Calculated properties

| Compound | Symmetry | Method | Result |
|---|---|---|---|
| PaCu2In | Fm-3m | DFT (r2SCAN) | density 10.75 g/cm³; energy above competing phases 32 meV/atom; cohesive energy 4.22 eV/atom; states at Fermi level 0.67 per eV per atom |
| monoclinic Hf2Ti2N3 | C2/m, monoclinic | r²SCAN, from the optical spectrum | plasma energy of the free electrons 3.76 eV |